Formula  Symmetry  Case  Theory  Remark  Result
Mn-substituted m-phase Hf0.5Zr0.5O2 (P21/c) with a Mn cation fraction of 3.12% and a compensating O-vacancy fraction of 1.56%  -  zero stress, one Zr16Hf15MnO63 special quasirandom structure (SQS)  r2SCAN+rVV10  -  average clamped static dielectric constant 18.3; smallest principal value of εr^S (static) 15.2; intermediate principal low-frequency dielectric constant at constant strain, ionic plus electronic 19.2; highest principal static k value at fixed strain 20.5
cubic Co4SnSb12  Im-3  at the r2SCAN equilibrium geometry  r2SCAN meta-GGA  -  ρ₀ × λ, isotropic constant electron mean free path 27.2 ×10⁻¹⁶ Ω m²
C54 TiSi2(001) / C11b WSi2(110) junction  -  listed from the bottom up, strained by up to 2.7%, close-packed rows parallel, with a the shortest axis and c the longest  DFT (PBEsol)  the same calculation in r2SCAN missed its lab check; an idealized interface  interfacial work of adhesion between the TiSi2 underlayer and the WSi2 overlayer 4.57 J/m2
gas-phase dissociation MoCp(NH2)2⁻ → MoCp(NH2)⁻ + NH2  -  -  ωB97M-V//ωB97X-D3(BJ)  not checked against measurements; a ground state's spin is unsure  fragmentation energy at 0 K 3.29 eV
face-centered cubic Rh  -  aluminum on a lattice site  DFT (PBEsol)  this method missed its lab check  triply degenerate eigenvalue of the elastic dipole tensor (> 0 for dilatation of the crystal) 0.0 eV
gas-phase dissociation Hf(OtBu)3 → Hf(OtBu)2 + OtBu  -  -  r2SCAN-D4//ωB97X-D3(BJ)  not checked against measurements  bond strength (BDE, 0 K) 5.29 eV
gaseous CH3C(NH)NC(CH3)3  -  -  ωB97M-V//ωB97X-D3(BJ)  not checked against measurements  adiabatic IE with rearrangement upon ionization 5.22 eV
HfCp(NMe2)3 adsorbed on hydroxylated anatase TiO2(001), with 4.7 terminal OH per nm²  -  coverage 0.78 per nm², reacted: HfC11H24N3 (with H from the surface, on O)  r2SCAN+rVV10  not checked against measurements; the real surface's reconstruction is left out; other products may be lower  reactive adsorption energy from the gas (negative if exothermic) -1.87 eV
gaseous Rh(PH3)⁺  -  triplet, cation of: (phosphine)rhodium  ωB97X-D3(BJ)  -  Hirshfeld atomic charge of Rh 0.61 e; net Hirshfeld charge of the phosphine fragment 0.39 e; Hirshfeld spin on Rh 1.92; Hirshfeld spin on the phosphine ligand 0.08
monoclinic (P21/c) Hf0.5Zr0.5O2 with Sm on 6.25% of the cation sites and compensating vacancies on 1.56% of the O sites  -  stress-free, one quasi-random Hf15Zr15Sm2O63 cell  r2SCAN meta-GGA  -  average clamped static dielectric constant 18.8; smallest principal value of εr^S (static) 16.0; intermediate principal low-frequency dielectric constant at constant strain, ionic plus electronic 19.4; highest principal static k value at fixed strain 21.1
initially bare α-Al2O3(0001), after adsorbing 5.1 HBr per nm²  -  1.37 nm² cell  HSE06//r2SCAN+rVV10  -  shift of the vacuum level from the unmodified surface, relative to the potential deep in the slab 2.39 eV
monoclinic ZrO2  P21/c  aluminum atom occupying a zirconium lattice site, charge 0, spin 1/2, about C1 symmetry, nucleus: O with 3 Zr at 2.03 to 2.18 Å, 2.98 Å from the atom with the most spin  DD-PBE0 on HSE06 geometries  a lower, rearranged state exists  ¹⁷O hyperfine coupling (Axx + Ayy + Azz)/3 -3.08 MHz; ¹⁷O anisotropic hfi parameter (A∥ − a)/2 -3.81 MHz; nuclear quadrupole coupling constant of ¹⁷O -0.92 MHz; net spin within the atom's Voronoi cell 0.021 electrons
hydroxylated α-cristobalite SiO2(101) with 4.9 single silanols per nm²  -  reaction O-SiMe3* + ZrCp(NMe2)3 → O-Zr(C5H5)(NMe2)2* + SiMe3(NMe2) (inhibitor's displacement; following O-H* + SiMe3(NMe2) → O-SiMe3* + HNMe2; the grafted Si is bonded to one O of the surface), surface supercell of 1.63 nm²  rev-vdW-DF2//r2SCAN+rVV10  not checked against measurements; includes a rearrangement after desorption  energy needed to release the adsorbed product into the gas phase -1.08 eV
(10-16)[1-210] STGB in hcp Re  -  -  r2SCAN meta-GGA  not checked against measurements  W_sep (perfect crystal, cleaved on the boundary planes) 6.70 J/m2
a-InGaZnO4  -  O atom (bonded to 3 In and 1 Ga; 3.33 Å from the defect) at an O vacancy (charge 0; the missing O was bonded to 1 In, 2 Ga and 1 Zn; nearest metals In at 1.6 Å, Zn at 2.0 Å, Ga at 2.3 Å, Ga at 2.5 Å and Ga at 2.8 Å)  r2SCAN meta-GGA  such values missed their lab check; a learned potential made the glass  ¹⁷O QCC (C_Q) 1.72 MHz; asymmetry parameter η of the electric field gradient tensor 0.28
Co(tmeda) adsorbed on Al/Co-terminated CoAl(110)  -  tmeda: tetramethylethylenediamine  RPBE//rev-vdW-DF2  the same calculation in rev-vdW-DF2 missed its lab check; may include the slab's own magnetism  E_form using solid Co and CH4, NH3 and H2 gases as references 6.94 eV
gaseous PO2F  -  name: fluorodioxophosphorus  binary-encounter-Bethe (BEB) theory on Hartree-Fock orbitals with an ωB97M-V threshold  not checked against measurements  15 eV total electron ionisation (EI) cross-section 0.176 Å²; 20 eV total electron ionisation (EI) cross-section 0.921 Å²; 30 eV total electron ionisation (EI) cross-section 2.69 Å²; 50 eV total electron ionisation (EI) cross-section 4.62 Å²; 70 eV total electron ionisation (EI) cross-section 5.41 Å²; 100 eV total electron ionisation (EI) cross-section 5.71 Å²
polar orthorhombic (Pca21) ZrO2 with N on 3.12% of the anion sites and compensating vacancies on 1.56% of the O sites  -  stress-free, Zr32O61N2 cell, uniform polarization reversal through the tetragonal structure  r2SCAN meta-GGA  not checked against measurements  switching barrier Eb 32.3 meV per formula unit; energy of the switched state relative to the initial state, with the dopant sites unchanged 11.4 meV per formula unit; Ps along c (ΔP/2) 47.3 μC/cm2
RuAl(110) slab, initially bare, with N surface coverage of 16.0 atoms per square nanometre  -  removal of one surface atom as Ru(g), cell area 1.00 nm²  r2SCAN+rVV10  not checked against measurements; a rebuilt layer, which a real surface needn't reach; an upper bound; r2SCAN+rVV10's magnetism here may be an artefact  energy required for removal at the least strongly held site found, any ligands being taken from the surface 7.16 eV
Hf0.5Zr0.5O2 with the monoclinic P21/c structure and 3.12% cationic substitution by Ce  -  zero stress, one Zr16Hf15CeO64 special quasirandom structure (SQS)  HSE06 hybrid DFT  -  average clamped static dielectric constant 18.5; smallest principal value of εr^S (static) 15.7; intermediate principal low-frequency dielectric constant at constant strain, ionic plus electronic 19.1; highest principal static k value at fixed strain 20.8
clean NiSi(010) slab (Miller indices referred to the Pnma cell with b shortest)  -  surface Ni atom (bonded to H and 4 Si, and to Si of the adsorbate; 0.2 Å above the adsorbate-free surface's top heavy atom) beside reacted trisilylamine (split into H7NSi3 (on Ni and Si), H (on Si) and H (on Ni)), adsorbed at an areal density of 0.89/nm²  PBEsol ΔSCF on r2SCAN+rVV10 geometries  its lab check passed, but had no case like this; the thin slab distorts; the surface is metastable, as it has a lower form; its calibration, in a metal, may not carry over; other products may be lower  Ni 2p3/2 BE (vs. EF, one-point calibration to experiment) 853.74 eV
the third intermediate in the aqueous cleavage of the Si-N bond of Si(NH2)2F-NHSiH3 (a cluster model of silicon nitride) by HF with HCl  -  3 further explicit waters, etchant at 1 mol/L, its parts already together, associative path; at this point: adduct  ωB97M-V/SMD//B3LYP-D4  -  Wiberg bond order (WBO) of the silicon–nitrogen bond to the leaving group 0.45; partial charge on the central Si from IAO population analysis 1.85 e; IAO charge on the leaving N -0.93 e; bond order (Wiberg) of the new Si–O linkage 0.43
ZnF2(110)  -  reaction ZnI2* → Zn vacancy + ZnI2(g) at a top Zn atom (originally bonded to 5 F), 1.65 nm² cell  HSE06-D3(BJ)//r2SCAN+rVV10  not checked against measurements; a state may be metastable  E_des of the etch product 2.48 eV
amorphous HfO2 surface with OH at an areal density of 6.7 nm⁻²  -  C atom (bonded to 3 H and C) of intact adsorbed BuOH, adsorbed at an areal density of 0.84/nm²  r2SCAN on r2SCAN+rVV10 geometries  one small patch, and a learned potential made the glass  initial-state Bader charge of C (no core hole) -0.01 e; Bader charge of C with the core hole (hole charge included) -1.09 e; adsorbate Bader electron gain in the core-hole state (overstates charge transfer) 0.09
gas-phase encounter complex of Si(CH3)3(OCH3) and Si(NH2)(OSiH3)3 leading to Si(CH3)3(NH2) and Si(OCH3)(OSiH3)3  -  singlet; second reactant: a molecular model of an amino group on oxide; surface modeled: silicon oxynitride  PBE0-D3(BJ)//ωB97X-D3(BJ)  not checked against measurements  enthalpy relative to the separated reactants at 298 K -31.0 kJ mol⁻¹
amorphous oxide with a metal composition of In:Ga:Zn = 1:1:2  -  Ga atom (neighbours O at 1.81, 1.83 and 1.89 Å; nearest metal Zn at 2.72 Å; 2.3 Å from the defect) with the most spin in its sphere at an O vacancy (charge +1; the missing O was bonded to 1 In, 1 Ga and 2 Zn; nearest metals Zn at 2.2 Å, Ga at 2.3 Å, In at 2.5 Å, Zn at 2.7 Å and Zn at 2.9 Å)  r2SCAN meta-GGA  a learned potential made the glass; this form is never the stable one in HSE06  integrated s spin density within the atom's PAW sphere 0.083 electrons; p-projected spin density integrated over the atomic PAW sphere 0.095 electrons; d-projected spin population within the atomic PAW sphere 0.010 electrons
H-transfer step from adsorbed CH2C(CH)O to the Ru(10-15) surface, CH2C(CH)O* → CHC(CH)O* + H*  -  -  RPBE//rev-vdW-DF2  -  forward activation barrier from the adsorbed reactant 0.90 eV
BSG dielectric containing four boron atoms per 15 silicon atoms (represented by Si30B8O72)  -  reaction B-O + H2O → B-OH + H-O of one molecule with one B-O bond, one reaction site chosen for a low transition state: 1.37 Å bond, attacked B 3-fold coordinated by O, leaving O linked to 1 B and 1 Si at 124° from the bond  rev-vdW-DF2 on r2SCAN+rVV10 geometries  barely checked against measurements; the glass is a bond-switching model; probably about 0.2 eV too low, to judge by coupled cluster on molecules  transition state energy ETS (referenced to the free gas and pristine glass) 0.30 eV; activation energy relative to the molecule's lowest-energy state next to the bond 0.77 eV
4H-SiC  P63mc  La on C's site, 4H polytype, hexagonal (h) C site, charge -1, La relaxed off the site, no free-carrier scattering, 1e20 defects/cm³  PBEsol (partly with r2SCAN force constants) + T-matrix and Boltzmann transport  the same calculation in r2SCAN missed its lab check on dopants that give free carriers; the defect's scattering is probably a little low; from a small supercell, whose images affect the defect strongly  mean phonon-defect scattering rate at 2 THz (force-constant perturbation only) 0.61 ns⁻¹; mean phonon-defect scattering rate at 3 THz (force-constant perturbation only) 3.9 ns⁻¹; mean phonon-defect scattering rate at 4 THz (force-constant perturbation only) 17 ns⁻¹; mean phonon-defect scattering rate at 6 THz (force-constant perturbation only) 190 ns⁻¹; mean phonon-defect scattering rate at 8 THz (force-constant perturbation only) 240 ns⁻¹; mean phonon-defect scattering rate at 12 THz (force-constant perturbation only) 180 ns⁻¹
Ir(111): SiH2OC(CF3)(CHC(CF3)(O))* -> SiHOC(CF3)(CHC(CF3)(O))* + H*  -  -  r2SCAN+rVV10//rev-vdW-DF2  the same calculation in rev-vdW-DF2 missed its lab check; a pose with a barely broken bond is lower; no saddle was found on the path  activation energy along the proposed path, from the adsorbed reactant 0.00 eV
AlHCl* → AlCl* + H* on Al/Ir-terminated IrAl(110)  -  -  rev-vdW-DF2  -  aluminum-hydrogen distance in the activated complex (bond being broken) 2.92 Å; magnitude of the TS imaginary frequency with the slab atoms held fixed 376 cm^-1; net Bader charge of the adsorbate at the transition state 1.02 e; zero-point energy contribution to the forward activation barrier -0.05 eV
reaction CH3CH2C* → CH3CHC* + H* on tetragonal MoSi2(112)  -  -  non-spin-polarized r2SCAN+rVV10//rev-vdW-DF2 in VASP  the same calculation in rev-vdW-DF2 missed its lab check; these minima needn't be the lowest  forward Eb with the local minimum just ahead of the TS on the path as initial state 1.214 eV; ETS − E(local minimum just after the TS) 1.155 eV